Task: estimate the HSE06 on r2SCAN geometries result for a Ga atom (bonded to 4 O at 1.79 to 1.88 Å) in Ga-Zn-O in the amorphous phase (Ga:Zn at. ratio 2:1) (pristine, quenched model 7) (remark: such values missed their lab check; a learned potential made the glass).
Answer: ⁷¹Ga NMR quadrupolar coupling parameter C_Q 19.4 MHz

Q: What does r²SCAN give for a Ga atom (bonded to 4 O at 1.83 to 1.92 Å) (the higher in coupling of 2 such) in non-crystalline Ga<sub>2</sub>O<sub>3</sub> (pristine, quenched model 6) (remark: such values missed their lab check; a learned potential made the glass)?
A: The ⁷¹Ga NMR quadrupolar coupling parameter C_Q is 32.6 MHz and the electric field gradient asymmetry parameter is 0.09.

Task: estimate the r²SCAN result for a Ga atom (bonded to 5 O; 3.95 Å from the defect) at an O vacancy holding one H (charge +1; as H on metal; the missing O was bonded to 1 In and 2 Ga; nearest metals Ga at 1.6 Å, In at 2.3 Å, Ga at 2.7 Å, Ga at 2.9 Å and Ga at 3.2 Å) in amorphous In-Ga oxide (In:Ga = 1:5) (remark: such values missed their lab check; a learned potential made the glass; includes a lasting rearrangement of the glass; the sign means little, as η is near 1).
Answer: ⁷¹Ga NMR quadrupolar coupling parameter C_Q -7.3 MHz and electric field gradient asymmetry parameter 0.91